At the HSE06 hybrid DFT level, LaGa(BO3)2 (space group R-3) shows a calculated direct gap E_g^dir of 7.07 eV and a calculated E_g^SOC of 6.75 eV.